Simulation summary

| formula | space group | method | remark | result |
|---|---|---|---|---|
| Ag3ScO3 | P21/m, no. 11 | DFT (r2SCAN) | - | mass per unit volume 6.92 g/cc; signed distance to the hull of all other phases (positive above) 50 meV atom⁻¹; cohesive energy 4.46 eV atom⁻¹ |
| Cs4CuAu3Ge4S16 | Cmmm | hybrid DFT (HSE06) | - | calculated band gap 1.9 eV |
| Ca4Ga5As | Immm, no. 71 | DFT (r2SCAN) | - | mass per unit volume 4.08 g/cc; signed distance to the hull of all other phases (positive above) 226 meV atom⁻¹; cohesive energy 3.11 eV atom⁻¹; N(EF) 0.50 per eV per atom |
| FeTe2 | C2/m | r2SCAN+rVV10 | the magnetic order is undecided | maximum magnetic moment on an individual atom 2.96 μB; saturation magnetization 0.12 T; spin polarization ratio at the Fermi energy (absolute value) 20 %; ferromagnetic stabilization energy relative to the lowest competing magnetic order -23 meV per magnetic atom |
| Sr5Ca2Hf7(BO3)14 | R-3 | PBE0 | - | mean atomic volume 12 Å³ per atom |
| Zn4CO | P1, no. 1 | DFT (r2SCAN) | - | mean atomic volume 14 Å³ per atom |
| BaSc2Sn3 | P-1 | DFT (r2SCAN) | - | mean atomic volume 29 Å³ per atom |
| ReTeS | F-43m, no. 216 | r2SCAN+rVV10 | - | mass per unit volume 8.98 g/cc; signed distance to the hull of all other phases (positive above) -30 meV atom⁻¹; cohesive energy 4.97 eV atom⁻¹ |